crystal, symmetry, system, functional, remark, highest optical phonon frequency at Γ [1/cm]
Zn6SeSTe4, I222, -0.8% biaxial strain in the (010) plane, HSE06 hybrid DFT, without LO-TO splitting, 267
InGa2AlAs4, C2/m, -, r2SCAN meta-GGA, without LO-TO splitting, 247